First-principles data

We ran r2SCAN+U on Cr₂O(PO₄) (space group #15) and found that its electron effective mass is 2.70 m_e.